Calculated properties

Within DFT-PBEsol, the (10-10) surface plane of PdNi (P-3m1, #164) (6.9 Å thick film) is found to have a mean density of states in a window of roughly ±0.2 eV centred on EF of 1.719 states/eV per atom, a spin polarization around the Fermi energy of -69.11 % and a largest atomic spin magnetic moment of 0.815 Bohr magnetons. Within DFT-PBE, a neutral oxygen monovacancy (V_O) in Sc2O2S (P6_3/mmc, #194) (vs. pure elements, 30 atoms/cell) (remark: doubtful: it includes the strain energy of another functional's geometry) is found to have a formation enthalpy of 5.7 eV.